First-principles data

Crystal; Space group; Case; Theory; Remark; Result
AlZn2NaSe4; I-42m; -; r²SCAN; -; "hole conductivity effective mass (directional harmonic mean) 0.443 m_e; arithmetic mean of the Voigt and Reuss shear moduli 18.16 GPa; VRH Young's modulus 48.83 GPa; second-order elastic constant C11 72.79 GPa; second-order elastic constant C12 42.30 GPa"
Ni2PtCoSi4; Amm2; Amm2 ordering, 50% unlike pairs; LDA; doubtful: it includes the strain energy of another functional's geometry; ΔH_f -0.4 eV/atom
MnZnSi; P4/nmm; -; r²SCAN; not the ground state; ΔH_f -0.1 eV/atom
MgCdTe2; Cm; Cm order with 54% unlike pairs; HSE; -; energy relative to the Pmc21 ordering 0.023 meV per atom
Ru2SrGeAs; Cm; -; rSCAN; -; density of states N(E) averaged over approximately E_F ± 0.4 eV 0.452 states/eV per atom
dolomite-type Mg0.5Cd0.5CO3; -; uniaxial ε_[11-20] = -4.5%, ε_⊥ = 0; HSE; -; calculated band gap E_g 5.9 eV
C26H12Cl4GaS14; P21/m; -; PBEsol+D3(BJ); doubtful: the average over energy may be far from the value at the Fermi level itself, and can even change the other way; density of states N(E) averaged over approximately E_F ± 0.4 eV 0.057 states/eV per atom
PtUP2; P4/nmm; -; LDA; -; "density of states N(E) averaged over approximately E_F ± 0.2 eV 1.315 states/eV per atom; near-E_F spin polarization 39.61 %; max. atomic spin moment m_s 0.486 μ_B"
InCu2TlCl6; R-3; uniaxial ε_[11-20] = -2.25%, ε_⊥ = 0; GW (G0W0 from r2SCAN); -; calculated minimum vertical band gap 2.797 eV
C12H8N2Te4; P-1; -; optB88-vdW; -; density of states N(E) averaged over approximately E_F ± 0.4 eV 0.100 states/eV per atom
Mg2Cd5Se2Te5; R3m; -; GGA-PBEsol; -; volume 32 Å³ per atom
Nb3RuC2N2; P3m1; in the TaNb3C2N2 lattice; HSE; -; calculated band gap E_g 0.0 eV